Calculated properties

crystal	symmetry	case	method	result
Zr5Sc4	#139	-	GGA-PBEsol	density of states within about 0.4 eV of the Fermi level 1.371 states/eV per atom
HfTiN2	R-3m	O substituting for N, 1 in 14	HSE06	density of states within about 0.4 eV of the Fermi level 0.321 states/eV per atom
ZrSSe	#10	point defect Va_{Zr}[0] (next to 2 S and 4 Se), 24-atom cell, from the pure elements	rVV10	formation energy 6.73 eV
CuZrF6	C2/m	(001) surface, 12.4 Å film	r²SCAN	magnetic moment 0.12 μB/atom